Calculated properties

Compound	Case	Method	Remark	Areal density of contacts from the film's O to the electrode's Co [per nm²]	Shortest length of contacts from the film's O to the electrode's Co [Å]	Mean length of contacts from the film's O to the electrode's Co [Å]	Areal density of contacts from the film's Zr to the electrode's Co [per nm²]	Shortest length of contacts from the film's Zr to the electrode's Co [Å]	Mean length of contacts from the film's Zr to the electrode's Co [Å]
(111)-oriented polar orthorhombic ZrO2 (space group Pca2_1) between short-circuited (0001)-oriented cobalt electrodes	6 cation planes thick, hcp Co strained to fit the film, abrupt single-domain model, polarization counted from cubic fluorite, at the interface that the polarization points away from	r2SCAN+rVV10	not checked against measurements; an electrode reconstructed	13.1	1.97	2.08	28.4	2.92	3.19